Task: estimate the LAK ΔSCF on r2SCAN geometries result for an O atom (neighbours In at 2.12 Å (which has 4 O), Ga at 2.12 Å (6 O), In at 2.13 Å (6 O), In at 2.42 Å (6 O); 2.21 Å from the defect) at an O vacancy (charge +2; the missing O was bonded to 3 In and 1 Ga; nearest metals In at 2.1 Å, Ga at 2.3 Å, In at 2.5 Å, In at 3.0 Å and Ga at 3.3 Å) in non-crystalline InGaZnO$_4$ (remark: not checked against measurements; a learned potential made the glass; includes a lasting rearrangement of the glass; without the cell's charged background, about 0.2 eV higher per unit of positive charge).
Answer: ΔE$_B$(O 1s) with respect to the pristine-film O average 0.07 eV